1. Cs2TaNbO6 (Pmm2), -1.2% biaxial strain in the (001) plane: PET-MAD-S 1.6+D3(BJ) (machine-learned potential) strain energy 3.197 meV per atom, direction-averaged in-plane stress σip (positive for tension) -2.402 GPa
2. ilmenite-type LiAsO3 (R-3), +1.6% biaxial strain in the (0001) plane: PET-OMAD-S (machine-learned potential) strain energy 5.885 meV per atom, direction-averaged in-plane stress σip (positive for tension) 5.914 GPa
3. TiWNi3Al3 (R3m), +1.2% shear strain between [11-20] and [0001]: SevenNet-l3i5 (machine-learned potential) strain energy 0.232 meV per atom, τ 0.460 GPa
4. AlGa₂N₄Y (Pm, No. 6), -0.8% equibiaxial strain in (001): PET-OMAD-S (machine-learned potential) strain energy 1.498 meV per atom, direction-averaged in-plane stress σip (positive for tension) -2.303 GPa
5. Ga₄SSeTe₂ (P3m1, No. 156), +1.2% equibiaxial strain in (0001): PBE+D3(BJ) strain energy 2.094 meV per atom, direction-averaged in-plane stress σip (positive for tension) 1.042 GPa
6. AlGa₂N₃ (R3, No. 146), +1.2% equibiaxial strain in (0001): PBE strain energy 4.160 meV per atom, direction-averaged in-plane stress σip (positive for tension) 4.775 GPa
7. NbO₁₀Ta₃ (Cm, No. 8), +1.5% equibiaxial strain in (100): PET-OMat-S (machine-learned potential) strain energy 7.695 meV per atom, direction-averaged in-plane stress σip (positive for tension) 5.781 GPa
8. Co₃Fe₂Ni₃ (Fmmm, No. 69), ε_[010] = -3%, uniaxial: PET-OMat-S (machine-learned potential) strain energy 3.317 meV per atom, uniaxial stress σ (positive in tension) -3.076 GPa
9. Bi₂ClLuO₄ (P4/mmm, No. 123), -1% equibiaxial strain in (001): PBE strain energy 2.833 meV per atom, direction-averaged in-plane stress σip (positive for tension) -2.505 GPa
10. CuF₂ (P4₂/mnm, No. 136), +1.2% equibiaxial strain in (001): MACE-MPA-0 (machine-learned potential) strain energy 0.363 meV per atom, direction-averaged in-plane stress σip (positive for tension) 0.313 GPa
11. ZnIn2S4, sheet, +1.5% uniaxial strain along a shortest lattice vector: PBE strain energy 0.953 meV per atom, uniaxial stress (tension positive) 1.132 N/m
12. PdNiAu2Sn4 (P-3m1), +2.4% biaxial strain in the (0001) plane: MACE-MPA-0 (machine-learned potential) strain energy 10.90 meV per atom, direction-averaged in-plane stress σip (positive for tension) 3.331 GPa